Relaxed structures from a DFT study of In on S's site in free-standing monolayer 1T-HfS2

They can include metastable forms and reference structures, such as a clean host or a free molecule. Learned potentials proposed many of the starting structures, and made any amorphous part.

A slab (Hf36InS71, net moment 3 μB), relaxed in HSE06:
108
Lattice="21.8967 0 0 -10.9484 18.9631 0 0 0 19" pbc="T T F"
S 0 4.231 7.426
S 1.802 1.036 7.492
S 20.095 1.036 7.491
S 3.795 4.303 7.468
S 18.101 4.303 7.467
S 10.948 16.698 7.521
S 5.502 1.069 7.621
S 16.394 1.07 7.622
S -1.868 7.406 7.586
S 1.868 7.405 7.585
S -7.3 16.812 7.639
S 7.301 16.812 7.639
S 9.133 1.071 7.706
S 12.763 1.071 7.705
S 7.331 4.237 7.705
S 10.948 4.236 7.737
S 14.565 4.237 7.705
S 5.519 7.4 7.692
S 16.377 7.399 7.689
S -3.677 10.541 7.701
S 0 10.55 7.658
S 3.676 10.541 7.702
S 7.318 10.527 7.74
S 14.578 10.527 7.739
S -5.486 13.679 7.707
S -1.83 13.698 7.696
S 1.83 13.698 7.698
S 5.486 13.679 7.707
S 9.129 13.658 7.716
S 12.768 13.658 7.714
S -3.644 16.852 7.677
S 0 16.861 7.707
S 3.644 16.852 7.676
S 9.135 7.383 7.762
S 12.761 7.384 7.762
S 10.948 10.523 7.773
Hf 1.985 3.257 8.64
Hf 19.911 3.258 8.64
Hf 10.95 18.739 8.753
Hf 0 6.354 8.913
Hf -7.289 18.958 8.984
Hf 7.29 18.958 8.983
Hf 5.529 3.162 9.088
Hf 16.367 3.164 9.087
Hf -3.688 6.384 9.057
Hf 3.688 6.383 9.059
Hf -1.822 9.496 9.083
Hf 1.821 9.496 9.084
Hf -3.642 12.644 9.139
Hf -0.001 12.645 9.127
Hf 3.641 12.644 9.139
Hf -9.081 15.738 9.116
Hf 9.083 15.738 9.116
Hf -5.461 15.799 9.105
Hf -1.822 15.799 9.137
Hf 1.82 15.799 9.137
Hf 5.46 15.799 9.105
Hf -3.646 18.956 9.101
Hf -0.001 18.958 9.142
Hf 3.645 18.956 9.1
Hf 9.138 3.164 9.162
Hf 12.757 3.164 9.161
Hf 7.313 6.331 9.182
Hf 10.948 6.33 9.211
Hf 14.583 6.332 9.181
Hf -5.48 9.498 9.164
Hf 5.48 9.497 9.165
Hf 9.128 9.48 9.215
Hf 12.77 9.48 9.214
Hf -7.285 12.621 9.169
Hf 7.287 12.621 9.17
Hf 10.949 12.623 9.195
S 3.495 2.163 10.344
S 18.403 2.163 10.342
S -1.766 5.136 10.347
S 1.766 5.136 10.347
S -9.209 18.001 10.392
S 9.209 18.001 10.39
S 5.42 5.251 10.535
S 16.476 5.251 10.532
S -3.614 8.396 10.55
S 0 8.351 10.462
S -5.535 17.951 10.502
S 5.536 17.951 10.502
S 7.256 2.107 10.562
S 10.949 2.099 10.593
S 14.642 2.107 10.562
S 9.108 5.255 10.622
S 12.789 5.255 10.623
S 3.616 8.396 10.55
S 7.276 8.423 10.62
S 14.621 8.423 10.619
S -5.458 11.594 10.605
S -1.817 11.566 10.56
S 1.818 11.566 10.561
S 5.458 11.594 10.604
S 9.115 11.604 10.633
S 12.783 11.604 10.632
S 0 14.75 10.575
S -7.3 14.783 10.581
S -3.66 14.763 10.564
S 3.66 14.763 10.563
S 7.3 14.783 10.58
S 10.949 14.789 10.557
S -1.845 17.919 10.566
S 1.845 17.919 10.564
S 10.949 8.428 10.659
In -0.001 3.007 11.574

A slab (Hf36InS71, charge -1), relaxed in r2SCAN+rVV10:
108
Lattice="21.7999 0 0 -10.8999 18.8793 0 0 0 19" pbc="T T F"
S -0.01 4.267 7.392
S 1.82 0.987 7.487
S 19.967 0.988 7.491
S 3.732 4.263 7.502
S 18.063 4.262 7.515
S 5.471 1.048 7.646
S -1.859 7.373 7.634
S 1.845 7.376 7.629
S 10.895 16.695 7.6
S 16.319 1.05 7.651
S 9.089 1.056 7.723
S 12.702 1.056 7.725
S 7.285 4.211 7.712
S 10.895 4.209 7.738
S 14.506 4.211 7.714
S 5.475 7.36 7.717
S 16.319 7.357 7.724
S -3.658 10.491 7.738
S -0.006 10.499 7.697
S 3.648 10.494 7.737
S -5.463 13.617 7.748
S -1.827 13.629 7.739
S 1.818 13.63 7.741
S 5.452 13.617 7.749
S -7.274 16.736 7.675
S 7.263 16.736 7.676
S -3.636 16.769 7.699
S -0.005 16.78 7.733
S 3.625 16.769 7.701
S 9.086 7.35 7.774
S 12.705 7.349 7.774
S 7.273 10.484 7.76
S 10.895 10.484 7.79
S 14.517 10.484 7.761
S 9.084 13.611 7.756
S 12.706 13.612 7.757
Hf 1.876 3.178 8.662
Hf 19.914 3.172 8.678
Hf 10.893 18.775 8.861
Hf -0.005 6.296 8.96
Hf -7.265 18.876 9.029
Hf 7.254 18.875 9.033
Hf 5.461 3.142 9.095
Hf 16.327 3.144 9.101
Hf 3.635 6.307 9.082
Hf 18.157 6.304 9.096
Hf -1.82 9.441 9.137
Hf 1.809 9.442 9.135
Hf -3.638 18.875 9.129
Hf 3.627 18.874 9.131
Hf 9.083 3.147 9.174
Hf 12.707 3.147 9.174
Hf 7.263 6.294 9.186
Hf 10.895 6.295 9.216
Hf 14.526 6.295 9.188
Hf 5.445 9.438 9.196
Hf 9.08 9.436 9.23
Hf 12.71 9.437 9.23
Hf 16.344 9.437 9.198
Hf -3.637 12.584 9.183
Hf -0.005 12.586 9.17
Hf 3.626 12.584 9.185
Hf 7.257 12.574 9.205
Hf 10.895 12.58 9.223
Hf 14.533 12.574 9.206
Hf -9.067 15.707 9.159
Hf -5.45 15.731 9.15
Hf -1.821 15.73 9.17
Hf 1.81 15.73 9.172
Hf 5.439 15.731 9.152
Hf 9.055 15.706 9.158
Hf -0.006 18.876 9.168
S 3.459 2.147 10.376
S 18.323 2.143 10.384
S -1.746 5.083 10.387
S 1.741 5.086 10.376
S -0.004 8.302 10.514
S -9.158 17.939 10.459
S -5.508 17.871 10.541
S 5.496 17.87 10.544
S 9.147 17.934 10.461
S 7.209 2.098 10.585
S 10.894 2.094 10.613
S 14.577 2.098 10.587
S 5.392 5.217 10.55
S 9.06 5.231 10.63
S 12.727 5.231 10.631
S 16.393 5.219 10.559
S -3.607 8.342 10.595
S 3.595 8.338 10.589
S 7.243 8.373 10.645
S 14.545 8.374 10.646
S -5.445 11.536 10.637
S -1.817 11.514 10.603
S 1.806 11.513 10.603
S 5.435 11.534 10.637
S -7.279 14.72 10.629
S -3.649 14.694 10.608
S -0.007 14.683 10.624
S 3.637 14.694 10.611
S 7.268 14.719 10.628
S 10.894 14.723 10.608
S -1.839 17.841 10.594
S 1.827 17.842 10.596
S 10.894 8.383 10.681
S 9.073 11.547 10.658
S 12.716 11.547 10.659
In 0.014 2.919 11.608

A slab (Hf36InS71, charge -2, net moment 1 μB), relaxed in r2SCAN+rVV10:
108
Lattice="21.7999 0 0 -10.8999 18.8793 0 0 0 19" pbc="T T F"
S -0.003 4.264 7.403
S 1.818 0.994 7.502
S 19.975 0.994 7.504
S 3.729 4.264 7.534
S 18.066 4.263 7.536
S -1.857 7.377 7.636
S 1.853 7.377 7.635
S 10.897 16.704 7.63
S 5.473 1.056 7.657
S 9.09 1.063 7.733
S 12.706 1.062 7.734
S 16.322 1.056 7.66
S 7.286 4.213 7.725
S 14.509 4.213 7.727
S 5.476 7.362 7.728
S 16.32 7.361 7.729
S -3.657 10.496 7.741
S -0.002 10.505 7.709
S 3.652 10.497 7.742
S -1.824 13.636 7.742
S 1.82 13.636 7.743
S -7.273 16.741 7.686
S 7.268 16.741 7.689
S -3.632 16.775 7.719
S -0.002 16.785 7.74
S 3.628 16.775 7.722
S 10.898 4.213 7.762
S 9.089 7.354 7.784
S 12.706 7.354 7.784
S 7.277 10.488 7.78
S 10.898 10.487 7.801
S 14.518 10.488 7.78
S -5.463 13.622 7.753
S 5.458 13.623 7.755
S 9.087 13.618 7.766
S 12.707 13.618 7.765
Hf 1.876 3.178 8.694
Hf 19.92 3.178 8.698
Hf 10.899 18.786 8.889
Hf 3.641 0 9.047
Hf -0.001 6.302 8.971
Hf 7.266 0 9.144
Hf 14.53 -0.001 9.147
Hf 18.156 0 9.05
Hf 5.465 3.148 9.116
Hf 16.33 3.148 9.119
Hf -3.642 6.31 9.105
Hf 3.639 6.309 9.105
Hf -1.816 9.444 9.141
Hf 1.812 9.444 9.141
Hf 10.898 0 9.182
Hf 9.085 3.151 9.192
Hf 12.71 3.15 9.193
Hf 7.267 6.298 9.202
Hf 10.898 6.298 9.233
Hf 14.529 6.298 9.203
Hf -5.452 9.441 9.208
Hf 5.448 9.441 9.209
Hf 9.082 9.44 9.245
Hf 12.713 9.44 9.245
Hf -7.264 12.578 9.219
Hf -3.633 12.588 9.193
Hf -0.002 12.589 9.179
Hf 3.629 12.588 9.194
Hf 7.26 12.578 9.221
Hf 10.898 12.583 9.238
Hf -9.064 15.71 9.174
Hf -5.446 15.734 9.162
Hf -1.817 15.734 9.183
Hf 1.813 15.734 9.184
Hf 5.443 15.734 9.165
Hf 9.061 15.71 9.176
S 3.464 2.147 10.402
S 18.332 2.147 10.404
S -1.742 5.092 10.402
S 1.739 5.091 10.401
S -0.001 8.309 10.527
S -9.152 17.94 10.484
S 9.15 17.94 10.486
S 7.216 2.1 10.597
S 10.898 2.096 10.635
S 14.581 2.101 10.599
S 5.396 5.22 10.579
S 16.402 5.221 10.58
S -3.601 8.347 10.598
S 3.598 8.346 10.598
S -1.812 11.515 10.617
S 1.808 11.514 10.617
S -7.273 14.721 10.636
S -3.644 14.697 10.625
S -0.002 14.685 10.629
S 3.641 14.697 10.627
S 7.271 14.721 10.638
S 10.899 14.726 10.631
S -1.836 17.843 10.615
S 1.832 17.843 10.616
S -5.502 17.871 10.562
S 5.499 17.871 10.565
S 9.065 5.234 10.654
S 12.731 5.234 10.655
S 7.246 8.378 10.664
S 10.899 8.387 10.69
S 14.551 8.379 10.664
S -5.44 11.538 10.654
S 5.438 11.537 10.655
S 9.076 11.549 10.681
S 12.722 11.549 10.68
In 0.001 2.908 11.597

A slab (Hf36InS71, charge +2, net moment 1 μB), relaxed in HSE06:
108
Lattice="21.8967 0 0 -10.9484 18.9631 0 0 0 19" pbc="T T F"
S 1.835 1.047 7.299
S 20.07 1.081 7.359
S -0.025 4.203 7.359
S 3.8 4.297 7.356
S 18.102 4.298 7.397
S 10.952 16.685 7.356
S 5.52 1.085 7.467
S 16.386 1.083 7.505
S -1.868 7.391 7.506
S 1.856 7.388 7.498
S -0.001 10.54 7.543
S -7.303 16.801 7.467
S 7.303 16.822 7.497
S -3.639 16.85 7.525
S 3.645 16.854 7.542
S 9.141 1.08 7.569
S 12.764 1.078 7.578
S 7.341 4.245 7.58
S 10.949 4.239 7.628
S 14.566 4.241 7.599
S 5.513 7.389 7.587
S 16.383 7.389 7.599
S -3.675 10.53 7.579
S 3.674 10.532 7.576
S 7.32 10.523 7.625
S 14.576 10.522 7.627
S 12.767 13.643 7.579
S -5.488 13.667 7.569
S -1.828 13.689 7.56
S 1.831 13.692 7.565
S 5.489 13.676 7.576
S 9.131 13.655 7.587
S 0.004 16.862 7.56
S 9.137 7.382 7.655
S 12.76 7.382 7.659
S 10.948 10.52 7.654
Hf 1.979 3.255 8.51
Hf 10.944 18.782 8.511
Hf 19.881 3.271 8.603
Hf 18.233 -0.002 8.847
Hf -0.005 6.335 8.848
Hf -7.274 18.949 8.776
Hf 5.545 3.169 8.94
Hf 12.802 15.736 8.94
Hf -5.456 15.795 8.945
Hf -3.635 18.951 8.945
Hf 9.143 3.16 9.042
Hf 12.753 3.162 9.044
Hf 16.35 3.157 8.993
Hf -3.683 6.385 8.993
Hf 3.675 6.373 8.966
Hf -1.82 9.495 8.966
Hf 1.819 9.493 8.962
Hf 5.481 9.496 9.038
Hf 16.41 9.497 9.044
Hf -7.289 12.625 9.042
Hf -3.643 12.643 9
Hf 0.001 12.647 8.992
Hf 3.645 12.645 9.004
Hf 7.29 12.629 9.037
Hf -1.818 15.798 8.982
Hf 1.821 15.799 8.992
Hf 5.462 15.802 8.961
Hf 9.091 15.755 8.965
Hf 0.002 18.956 8.999
Hf 3.64 18.952 8.965
Hf 7.315 6.335 9.068
Hf 10.948 6.327 9.103
Hf 14.58 6.331 9.078
Hf 9.127 9.48 9.098
Hf 12.768 9.479 9.103
Hf 10.944 12.621 9.068
S 3.505 2.121 10.207
S 18.372 2.137 10.249
S -1.788 5.144 10.249
S 1.788 5.106 10.213
S -9.208 18.028 10.207
S 9.245 18.022 10.213
S -5.543 17.949 10.323
S 7.253 2.089 10.412
S 14.625 2.087 10.44
S 5.426 5.229 10.408
S 16.461 5.245 10.434
S -3.619 8.414 10.441
S 0.002 8.358 10.359
S 3.618 8.397 10.426
S -1.818 11.574 10.422
S 1.818 11.569 10.421
S -7.307 14.798 10.412
S -3.664 14.769 10.411
S -0.002 14.751 10.423
S 3.663 14.765 10.42
S 7.31 14.792 10.425
S 10.957 14.81 10.408
S -1.849 17.912 10.411
S 1.841 17.911 10.421
S 5.536 17.943 10.358
S 10.945 2.088 10.468
S 9.107 5.248 10.502
S 12.781 5.249 10.508
S 7.275 8.425 10.502
S 10.946 8.43 10.536
S 14.618 8.43 10.508
S -5.459 11.601 10.468
S 5.462 11.596 10.465
S 9.114 11.611 10.502
S 12.781 11.613 10.502
In 0.849 1.626 11.701

A slab (Hf36InS71, charge +1), relaxed in HSE06:
108
Lattice="21.8967 0 0 -10.9484 18.9631 0 0 0 19" pbc="T T F"
S 1.894 1.012 7.299
S 20.014 1.073 7.403
S -0.047 4.255 7.401
S 3.763 4.266 7.46
S 10.96 16.733 7.462
S 5.529 1.072 7.556
S 16.388 1.08 7.613
S 18.173 4.257 7.556
S -1.865 7.392 7.612
S 1.849 7.393 7.583
S -7.288 16.8 7.556
S -3.633 16.847 7.635
S 7.296 16.826 7.585
S 9.146 1.071 7.672
S 12.769 1.072 7.688
S 7.336 4.231 7.664
S 10.957 4.228 7.723
S 14.585 4.23 7.704
S 5.507 7.383 7.662
S 9.142 7.376 7.729
S 12.773 7.375 7.746
S 16.402 7.378 7.704
S -3.668 10.53 7.686
S -0.003 10.54 7.65
S 3.672 10.535 7.667
S 7.319 10.524 7.704
S 10.956 10.519 7.729
S 14.59 10.521 7.722
S -5.478 13.668 7.672
S -1.825 13.688 7.673
S 1.831 13.693 7.672
S 5.486 13.678 7.668
S 9.133 13.664 7.663
S 12.777 13.655 7.664
S 0.007 16.861 7.674
S 3.644 16.856 7.652
Hf 1.865 3.186 8.583
Hf 10.947 18.915 8.588
Hf 20.003 3.2 8.778
Hf -7.291 18.958 8.871
Hf 5.485 3.158 9.015
Hf 0.006 6.327 8.952
Hf 3.657 6.328 9.031
Hf -9.116 15.794 9.017
Hf 9.121 15.794 9.034
Hf 7.297 18.955 8.954
Hf 9.123 3.158 9.134
Hf 12.766 3.161 9.148
Hf 16.4 3.153 9.093
Hf -3.654 6.344 9.092
Hf 7.305 6.319 9.129
Hf -5.478 9.488 9.146
Hf -1.819 9.484 9.08
Hf 1.826 9.483 9.061
Hf 5.481 9.48 9.118
Hf -7.297 12.644 9.134
Hf -3.646 12.641 9.113
Hf 0.004 12.642 9.101
Hf 3.654 12.64 9.105
Hf 7.304 12.637 9.119
Hf 10.953 12.638 9.13
Hf -5.467 15.801 9.053
Hf -1.821 15.8 9.095
Hf 1.826 15.8 9.102
Hf 5.474 15.801 9.062
Hf -3.645 18.958 9.053
Hf 0.003 18.961 9.114
Hf 3.65 18.957 9.081
Hf 10.951 6.32 9.179
Hf 14.598 6.322 9.168
Hf 9.129 9.479 9.167
Hf 12.775 9.48 9.179
S 3.475 2.114 10.285
S 1.78 5.089 10.291
S 9.256 18.037 10.294
S -9.216 18.057 10.288
S 18.388 2.11 10.377
S -1.756 5.145 10.376
S -5.546 17.951 10.422
S 7.24 2.096 10.499
S 14.638 2.09 10.543
S 5.422 5.226 10.486
S 16.469 5.242 10.542
S -3.614 8.402 10.542
S 0.012 8.359 10.463
S 3.625 8.379 10.501
S -1.815 11.572 10.532
S 1.827 11.564 10.521
S 5.474 11.589 10.548
S 0.002 14.748 10.533
S -7.318 14.805 10.5
S -3.665 14.767 10.52
S 3.672 14.759 10.522
S 7.329 14.795 10.503
S 10.958 14.815 10.487
S -1.848 17.914 10.521
S 1.844 17.91 10.533
S 5.54 17.934 10.465
S 10.944 2.095 10.567
S 9.102 5.254 10.582
S 12.783 5.254 10.599
S 7.281 8.416 10.572
S 10.947 8.429 10.609
S 14.616 8.427 10.599
S -5.465 11.598 10.566
S 9.125 11.61 10.573
S 12.775 11.614 10.582
In 0.749 1.683 11.701

A slab (Hf36InS71, charge +2, net moment 1 μB), relaxed in r2SCAN+rVV10:
108
Lattice="21.7999 0 0 -10.8999 18.8793 0 0 0 19" pbc="T T F"
S 1.832 1.04 7.412
S 19.977 1.076 7.479
S -0.026 4.188 7.479
S 3.785 4.277 7.475
S 18.031 4.274 7.536
S 10.905 16.61 7.475
S 5.499 1.078 7.591
S 16.316 1.079 7.636
S -1.86 7.357 7.637
S 1.848 7.355 7.62
S -7.267 16.724 7.591
S 7.271 16.748 7.62
S 9.104 1.075 7.698
S 12.711 1.075 7.71
S 7.313 4.225 7.707
S 14.507 4.221 7.736
S 5.493 7.356 7.711
S 16.315 7.352 7.736
S -3.658 10.481 7.711
S -0.001 10.491 7.668
S 3.661 10.484 7.7
S -5.462 13.604 7.699
S -1.819 13.627 7.687
S 1.824 13.631 7.689
S 5.467 13.614 7.7
S 9.093 13.591 7.711
S 12.715 13.581 7.707
S -3.621 16.775 7.652
S 0.006 16.788 7.687
S 3.631 16.781 7.668
S 10.906 4.219 7.762
S 9.102 7.347 7.785
S 12.709 7.347 7.795
S 7.291 10.474 7.751
S 10.905 10.47 7.785
S 14.516 10.472 7.762
Hf 1.968 3.238 8.625
Hf 10.897 18.703 8.625
Hf 19.806 3.249 8.742
Hf -7.239 18.864 8.901
Hf -0.001 6.306 8.979
Hf 7.255 18.874 8.979
Hf 16.286 3.14 9.133
Hf 5.52 3.153 9.067
Hf 3.66 6.342 9.09
Hf -3.659 6.352 9.133
Hf 1.814 9.45 9.089
Hf -1.809 9.452 9.099
Hf -3.624 12.586 9.133
Hf 0.004 12.589 9.121
Hf 3.631 12.588 9.131
Hf -5.43 15.725 9.076
Hf -1.807 15.727 9.112
Hf 1.816 15.728 9.12
Hf 5.44 15.73 9.088
Hf 9.054 15.685 9.09
Hf 12.746 15.669 9.067
Hf -3.616 18.866 9.076
Hf 0.005 18.871 9.133
Hf 3.627 18.867 9.099
Hf 9.104 3.145 9.177
Hf 12.701 3.147 9.184
Hf 7.284 6.305 9.199
Hf 10.903 6.297 9.24
Hf 14.522 6.3 9.219
Hf 9.09 9.436 9.231
Hf 12.715 9.435 9.24
Hf -5.458 9.453 9.184
Hf 5.46 9.452 9.166
Hf -7.254 12.569 9.177
Hf 7.261 12.572 9.166
Hf 10.899 12.565 9.199
S 3.483 2.11 10.335
S 1.783 5.078 10.341
S 9.21 17.942 10.341
S -9.169 17.955 10.335
S 18.3 2.12 10.39
S -1.769 5.117 10.39
S 7.217 2.079 10.546
S 5.401 5.204 10.538
S 0.007 8.319 10.493
S -7.275 14.736 10.546
S -3.645 14.704 10.546
S 10.91 14.747 10.538
S -1.84 17.831 10.546
S -5.519 17.87 10.455
S 5.516 17.86 10.493
S 10.897 2.076 10.607
S 14.566 2.074 10.581
S 9.066 5.223 10.64
S 16.394 5.219 10.578
S -3.596 8.374 10.582
S 3.603 8.356 10.555
S 7.243 8.386 10.636
S -1.805 11.522 10.557
S 1.813 11.517 10.552
S 5.439 11.544 10.597
S -5.432 11.551 10.607
S 9.076 11.56 10.636
S 12.726 11.563 10.64
S 0.001 14.684 10.556
S 3.65 14.697 10.551
S 7.281 14.728 10.555
S 1.836 17.828 10.557
S 12.727 5.224 10.651
S 10.898 8.392 10.676
S 14.556 8.392 10.651
In 0.743 1.669 11.588

A slab (Hf36InS71, charge +2, net moment 1 μB), relaxed in rev-vdW-DF2:
108
Lattice="21.7761 0 0 -10.888 18.8586 0 0 0 19" pbc="T T F"
S 1.822 1.043 7.315
S 19.959 1.071 7.364
S -0.021 4.181 7.364
S 3.801 4.289 7.367
S 17.984 4.285 7.415
S 10.889 16.566 7.367
S 5.496 1.083 7.486
S 16.291 1.083 7.522
S 1.856 7.35 7.512
S -1.866 7.352 7.522
S -7.263 16.701 7.486
S 7.266 16.72 7.511
S -3.62 16.758 7.543
S 9.094 1.082 7.597
S 12.692 1.081 7.606
S 7.311 4.23 7.617
S 14.482 4.224 7.639
S 16.286 7.348 7.639
S 5.493 7.35 7.625
S -3.664 10.469 7.606
S -0.002 10.481 7.555
S 3.664 10.472 7.599
S -5.464 13.585 7.597
S -1.821 13.612 7.577
S 1.824 13.615 7.579
S 5.466 13.593 7.599
S 9.084 13.569 7.624
S 12.695 13.556 7.617
S 0.004 16.773 7.577
S 3.625 16.763 7.555
S 10.891 4.223 7.672
S 9.093 7.343 7.707
S 12.688 7.342 7.713
S 7.288 10.46 7.667
S 10.89 10.456 7.707
S 14.491 10.458 7.673
Hf 1.987 3.25 8.516
Hf 10.882 18.656 8.516
Hf 19.764 3.257 8.611
Hf -7.229 18.841 8.803
Hf -0.003 6.305 8.87
Hf 7.241 18.852 8.869
Hf 16.26 3.137 9.042
Hf 5.52 3.151 8.985
Hf 3.659 6.343 9.013
Hf -3.66 6.352 9.042
Hf -1.809 9.443 8.998
Hf 1.81 9.441 8.989
Hf -3.621 12.573 9.04
Hf 0.002 12.577 9.021
Hf 3.624 12.575 9.04
Hf 12.734 15.646 8.985
Hf -5.424 15.707 8.981
Hf -1.806 15.711 9.013
Hf 1.812 15.711 9.021
Hf 5.431 15.714 8.989
Hf 9.039 15.662 9.013
Hf -3.612 18.845 8.98
Hf 3.62 18.846 8.998
Hf 0.003 18.851 9.04
Hf 9.093 3.143 9.099
Hf 12.683 3.145 9.101
Hf 7.277 6.3 9.132
Hf 14.503 6.294 9.143
Hf -5.455 9.446 9.102
Hf 5.453 9.445 9.091
Hf 10.886 12.55 9.132
Hf -7.248 12.556 9.099
Hf 7.25 12.557 9.091
Hf 10.89 6.291 9.175
Hf 9.079 9.426 9.17
Hf 12.7 9.425 9.175
S 3.479 2.112 10.245
S -9.163 17.933 10.246
S 18.287 2.121 10.288
S -1.766 5.104 10.288
S 1.772 5.069 10.252
S 9.199 17.932 10.252
S 0.005 8.308 10.404
S 5.51 17.844 10.404
S -5.516 17.852 10.373
S 7.209 2.071 10.474
S 10.886 2.068 10.536
S 14.551 2.066 10.503
S 5.39 5.197 10.474
S 16.38 5.211 10.504
S -3.587 8.367 10.503
S 3.589 8.353 10.485
S -5.422 11.54 10.536
S -1.803 11.509 10.471
S 1.806 11.504 10.468
S 5.425 11.536 10.53
S -7.262 14.723 10.474
S -3.641 14.69 10.463
S -0.001 14.668 10.47
S 3.643 14.685 10.468
S 7.264 14.717 10.485
S 10.897 14.736 10.474
S -1.84 17.81 10.463
S 1.834 17.808 10.471
S 9.054 5.214 10.583
S 12.715 5.214 10.59
S 7.229 8.379 10.581
S 10.887 8.382 10.626
S 14.545 8.383 10.59
S 9.061 11.552 10.581
S 12.714 11.553 10.583
In 0.793 1.638 11.685

A slab (Hf64InS127, charge +2, net moment 1 μB), relaxed in r2SCAN+rVV10:
192
Lattice="29.0665 0 0 -14.5333 25.1724 0 0 0 19" pbc="T T F"
S 1.833 1.04 7.445
S 27.237 1.078 7.519
S -0.032 4.192 7.519
S 3.784 4.279 7.512
S 14.536 22.902 7.512
S 5.504 1.075 7.636
S 25.297 4.274 7.584
S -10.896 23.014 7.636
S 23.573 1.076 7.691
S -1.862 7.366 7.692
S 1.845 7.365 7.672
S -0.004 10.503 7.746
S 10.894 23.039 7.671
S -7.247 23.063 7.72
S 7.252 23.071 7.746
S 9.114 1.07 7.77
S 12.728 1.068 7.829
S 16.346 1.068 7.837
S 19.962 1.07 7.795
S 7.318 4.225 7.758
S 10.92 4.217 7.847
S 21.764 4.221 7.797
S 5.494 7.364 7.765
S 23.577 7.36 7.797
S -3.662 10.496 7.796
S 3.659 10.497 7.779
S 7.294 10.491 7.844
S -5.469 13.629 7.837
S -1.826 13.636 7.8
S 1.824 13.637 7.795
S 5.469 13.631 7.827
S -7.278 16.762 7.829
S -3.641 16.773 7.811
S 0 16.779 7.803
S 3.642 16.776 7.809
S 7.28 16.767 7.827
S 10.911 16.756 7.844
S 18.158 16.754 7.847
S -9.086 19.891 7.77
S -5.448 19.915 7.786
S -1.815 19.927 7.8
S 1.819 19.929 7.803
S 5.452 19.921 7.795
S 9.088 19.902 7.779
S 12.72 19.88 7.765
S 16.35 19.869 7.758
S -3.621 23.08 7.786
S 0.003 23.085 7.81
S 3.628 23.082 7.799
S 14.536 4.215 7.878
S 18.153 4.217 7.861
S 9.11 7.355 7.856
S 12.727 7.353 7.904
S 16.345 7.352 7.911
S 19.962 7.354 7.877
S 10.916 10.488 7.9
S 14.535 10.487 7.923
S 18.155 10.488 7.911
S 21.775 10.49 7.861
S 9.101 13.625 7.869
S 12.725 13.621 7.9
S 16.346 13.621 7.904
S 19.968 13.623 7.878
S 14.535 16.752 7.856
Hf 1.966 3.24 8.659
Hf 14.527 24.997 8.659
Hf 27.07 3.25 8.791
Hf -10.871 25.156 8.941
Hf -0.003 6.31 9.027
Hf 10.883 25.167 9.026
Hf 5.524 3.155 9.107
Hf 3.662 6.347 9.134
Hf -9.061 22.014 9.136
Hf 12.684 21.974 9.133
Hf 16.38 21.957 9.107
Hf -7.245 25.159 9.136
Hf 9.116 3.147 9.24
Hf 23.544 3.142 9.183
Hf 7.289 6.309 9.25
Hf -3.665 6.358 9.183
Hf -1.813 9.459 9.171
Hf 1.814 9.456 9.157
Hf 5.465 9.462 9.236
Hf -3.633 12.595 9.248
Hf 0.001 12.599 9.22
Hf 3.634 12.594 9.236
Hf -1.815 15.736 9.241
Hf 1.818 15.736 9.239
Hf -10.884 18.851 9.24
Hf -7.256 18.872 9.23
Hf -3.627 18.876 9.236
Hf 0.002 18.878 9.237
Hf 3.631 18.877 9.238
Hf 7.26 18.875 9.236
Hf 10.888 18.855 9.236
Hf 14.53 18.852 9.25
Hf -5.435 22.017 9.201
Hf -1.81 22.022 9.236
Hf 1.815 22.023 9.241
Hf 5.439 22.019 9.219
Hf 9.067 22.02 9.157
Hf -3.622 25.167 9.23
Hf 3.626 25.167 9.247
Hf 7.252 25.16 9.17
Hf 12.726 3.146 9.295
Hf 16.342 3.146 9.304
Hf 19.953 3.149 9.26
Hf 10.911 6.298 9.319
Hf 14.534 6.296 9.347
Hf 18.158 6.299 9.333
Hf 21.78 6.304 9.279
Hf 9.094 9.446 9.316
Hf 19.973 9.444 9.333
Hf 23.599 9.465 9.26
Hf -7.27 12.593 9.304
Hf 7.27 12.593 9.29
Hf 10.903 12.585 9.338
Hf 18.165 12.584 9.347
Hf -9.078 15.725 9.296
Hf -5.446 15.733 9.264
Hf 5.448 15.734 9.258
Hf 9.08 15.726 9.29
Hf 12.717 15.72 9.316
Hf 16.351 15.721 9.319
Hf 0.002 25.168 9.263
Hf 12.721 9.441 9.357
Hf 16.347 9.441 9.363
Hf 14.534 12.582 9.357
S 3.476 2.112 10.371
S 25.568 2.121 10.437
S -1.769 5.115 10.437
S 1.782 5.073 10.381
S 12.847 24.24 10.38
S -12.807 24.253 10.371
S -9.163 24.17 10.506
S 7.205 2.083 10.599
S 21.843 2.078 10.646
S 5.394 5.2 10.581
S 23.665 5.216 10.631
S 0.006 8.308 10.554
S 3.599 8.343 10.615
S -3.595 8.363 10.647
S 1.808 11.499 10.641
S -10.918 21.038 10.599
S -7.294 21.009 10.626
S 7.296 21.004 10.641
S 10.924 21.031 10.615
S 14.543 21.047 10.581
S -5.492 24.131 10.626
S 5.486 24.127 10.65
S 9.158 24.159 10.554
S 10.875 2.081 10.695
S 14.531 2.081 10.727
S 18.186 2.082 10.71
S 9.052 5.222 10.704
S 20.007 5.224 10.727
S 7.234 8.373 10.704
S 21.829 8.38 10.727
S -5.426 11.529 10.711
S -1.801 11.504 10.65
S 5.428 11.521 10.694
S -7.254 14.695 10.727
S -3.623 14.68 10.689
S 0.002 14.67 10.671
S 3.626 14.675 10.683
S 7.256 14.69 10.718
S -5.451 17.845 10.682
S -1.816 17.831 10.676
S 1.818 17.83 10.676
S 5.454 17.841 10.682
S -9.081 17.861 10.695
S 9.086 17.858 10.694
S 12.715 17.868 10.704
S 16.353 17.869 10.704
S -3.648 20.985 10.662
S -0.001 20.976 10.676
S 3.646 20.982 10.671
S -1.83 24.117 10.681
S 1.826 24.116 10.689
S 12.705 5.226 10.757
S 16.356 5.227 10.764
S 10.882 8.381 10.769
S 14.531 8.384 10.794
S 18.18 8.383 10.781
S 9.064 11.536 10.752
S 12.709 11.542 10.789
S 16.355 11.543 10.794
S 20.001 11.54 10.764
S 10.891 14.701 10.752
S 14.533 14.704 10.769
S 18.176 14.703 10.757
In 0.727 1.678 11.555
